First-principles data

Si(001)-(2×1) surface terminated with hydrogen except at the reaction site, band of the Ge-Si stretch of SiH2 bonded to Cl and Ge (one mode per cell) at the reacting site after the step SiH2Cl2(g) → SiH2Cl* + Cl* (at neighbouring atoms of two dimers in one row (bare Ge and bare Ge)), 2.4 nm² supercell
functional: r2SCAN+rVV10
remark: not checked against measurements; this method's intensities are noisy on Si and Ge, and weak ones by twofold or more; the product may have lower forms
IR intensity per cell from the dynamic dipole normal to the surface: 0.0 km/mol